Simulation summary

| crystal | space group | method | shear modulus (VRH average) [GPa] | modulus of elasticity (Hill average) [GPa] | elastic stiffness c11 [GPa] | elastic stiffness c12 [GPa] | elastic stiffness c13 [GPa] | elastic stiffness c33 [GPa] |
|---|---|---|---|---|---|---|---|---|
| Fe2Co5Ni | No. 139 | PBEsol | 104.6 | 272.6 | 397.9 | 104.7 | 192.4 | 299.4 |
| Nb2RuTi3 | No. 194 | PET-OMat-S (machine-learned potential) | 72.72 | 189.3 | 246.1 | 87.31 | 117.6 | 311.5 |